First-principles data

bare W(110), surface W atom (bonded to 10 W, and to N of the adsorbate; 0.1 Å above the adsorbate-free surface's top heavy atom; one of 2 alike) beside the adsorbed product of the step SiMe3(NMe2) → SiMe3* + NMe2*, coverage 0.88 per nm² by r²SCAN on r²SCAN+rVV10 geometries (remark: the product may have lower forms) -> net Bader charge of the tungsten atom in the ground state 0.27 e, QTAIM charge of W in the presence of the core hole, including the hole's charge -0.30 e